Calculated properties

1. hexagonal Ba3(BO3)As (P63/mmc), C at the As position (C_{As}), in the growth that favours it most: r2SCAN with HSE06 band edges ΔEf(q = +2) with the Fermi energy at the VBM 2.34 eV, ΔEf(q = +1) with the Fermi energy at the VBM 2.47 eV, ΔEf(q = 0) with the Fermi energy at the VBM 3.20 eV, ΔEf(q = -1) with the Fermi energy at the VBM 4.55 eV
2. cubic YPt2(1 1 0) surface (Fd-3m), terminated by Pt over YPt: DFT-r2SCAN electron work function 4.34 eV
3. anorpiment (As2S3) (P-1), (011) surface, ending in S over S, As, As and S, from the bulk band edges: DFT-HSE06 ionization potential 6.47 eV
4. tetragonal SrIrIn5(1 0 0) surface (P4/mmm), terminated by 3 In over SrIrIn2 and, on the other side, terminated by SrIrIn2 over 3 In: DFT-r2SCAN surface energy γ̄ (mean of top and bottom surfaces) 0.82 J/m², tensile surface stress averaged over both faces and all in-plane directions 1.0 N/m